Compound & Space group & Case & Method & Strain normal to the (10-10) plane [%] \\
\hline
Ba$_{2}$PCl & R$\bar{3}$m, no. 166 & biaxial ε$_{∥}$ = -1.5%, (10$\bar{1}$0) plane & GGA-PBEsol & 1.095 \\